Computed values

Mn2Hf3S8 (space group C2/m) by HSE06 hybrid DFT -> net magnetic moment 0.77 μB/atom
V4Pd (space group Fmmm), (100) surface, 6.1 Å film by WC -> net magnetic moment 0.35 μB/atom
Co3CSn (space group R-3m) by DFT (PBEsol) -> net magnetic moment 0.27 μB/atom
MnCo4Ge6 (space group I-42m) by HISS -> net magnetic moment 0.50 μB/atom